DFT results

Formula  Space group  Case  Method  Remark  Substitution energy [eV]
Rb2Pt3Se4  Fmmm  K substituting for Rb, 1 in 8  r²SCAN  -  0.15
orthorhombic SrGe2  -  Ca_{Sr} defect (9-fold site), site fraction 1/8  HSE  doubtful: it includes the strain energy of another functional's geometry  0.16
Cr5Ba5O14  P-3m1  F_{O} defect (2-fold site), site fraction 1/14  GGA-PBEsol  not the ground state  -0.35
PdRh3Y4  P4/mmm  Ni_{Rh} defect (site 3 of 3), site fraction 1/12  HSE  -  1.45
Ir3Mo  P63/mmc  Ti_{Ir} defect, site fraction 1/18  DFT-LDA  doubtful: it includes the strain energy of another functional's geometry  -0.69
InCu3Ag2  P3m1  Ni_{Ag} defect (site 3 of 4), site fraction 1/16  PET-OMat-S (machine-learned potential)  -  0.52
Nb2Fe3Co  R-3m  Pt substituting for Co, 1 in 4  r²SCAN  -  -0.67
Zn2Cd4Se3Te3  P3m1  Bi_{Cd} defect (site 3 of 4), site fraction 1/12  MS-PBEl  doubtful: it includes the strain energy of another functional's geometry  2.10
ZrSi2  Cmcm  Mn substituting for Si (next to 2 Si and 6 Zr), 1 in 36  PET-OMat-S (machine-learned potential)  -  1.16
Y5Ni2Te  Fmmm  Se substituting for Te, 1 in 4  GGA-PBEsol  -  -0.33
Ca5Sb3  P63/mcm  Bi_{Sb} defect, site fraction 1/12  HSE  -  0.39
Cd2Zn5S5Se2  R3m  Cl substituting for S (site 4 of 5), 1 in 15  rev-vdW-DF2  doubtful: it includes the strain energy of another functional's geometry  0.77
SrNiAl2  R-3m  Pb substituting for Al, 1 in 16  GGA-PBEsol  -  0.29
Ti2Pt9Ge  P4/mmm  Cu substituting for Pt (site 1 of 4), 1 in 18  HSE  -  0.31
Au5InSb2  P21/m  Cd_{In} defect, site fraction 1/4  PET-OMAD-S (machine-learned potential)  -  0.20
cinnabar-type HgSe  P3221  Pb substituting for Hg, 1 in 12  vdW-DF3-opt2  doubtful: it includes the strain energy of another functional's geometry  -0.40
NbInO4  P2/c  Ni_{In} defect, site fraction 1/4  GGA-PBEsol  doubtful  3.39
fluorite-type Al2Pt  -  Ga_{Pt} defect, site fraction 1/16  PET-OMat-S (machine-learned potential)  -  2.24
ScPtGa  Pnma  Ta substituting for Sc, 1 in 8  MACE-MPA-0 (machine-learned potential)  -  1.71
wolframite-type VInO4  -  Zr_{In} defect, site fraction 1/4  SOGGA11  doubtful: it includes the strain energy of another functional's geometry  -5.13
4Hb-TaS2  P63/mmc  Nb substituting for Ta (site 1 of 2), 1 in 12  r²SCAN  doubtful: it includes the strain energy of another functional's geometry  0.00
V2MgO4  Imma  Al_{Mg} defect, site fraction 1/4  optB88-vdW  doubtful: it includes the strain energy of another functional's geometry  0.30
Hf3Ge2  P4/mbm  Sr_{Hf} defect (4-fold site), site fraction 1/18  GGA-PBEsol  -  2.89
GaAu2Te3  Cc  Br_{Te} defect (site 3 of 3), site fraction 1/18  HSE  doubtful: it includes the strain energy of another functional's geometry  -0.59
Al4CO4  Cmc21  P_{C} defect, site fraction 1/6  r²SCAN  -  2.69
Ga5In2P4As3  Cm  Zn_{Ga} defect (site 2 of 5), site fraction 1/10  r²SCAN+D3(BJ)  -  0.86
ilmenite-type TiNiO3  -  Si_{Ti} defect, site fraction 1/8  HSE  not the ground state; doubtful: it includes the strain energy of another functional's geometry  1.93
ordered Sr0.5Ca2.5Mg2  P4/mmm  Na_{Ca} defect (site 2 of 3), site fraction 1/20  HSE  doubtful: it includes the strain energy of another functional's geometry  0.40
ordered Ga0.875Al0.125Sb  Amm2  Ge_{Ga} defect (site 3 of 4), site fraction 1/14  GGA-PBEsol  doubtful  0.70
InAgTe2  Pna21  Zn_{In} defect, site fraction 1/8  DFT-LDA  doubtful: it includes the strain energy of another functional's geometry  0.28
Ti3C2Si MAX phase  -  Mg_{Si} defect, site fraction 1/8  GGA-PBEsol  -  1.65
GaAg3Ca3  P-1  Hg_{Ga} defect, site fraction 1/4  GGA-PBEsol  -  -0.02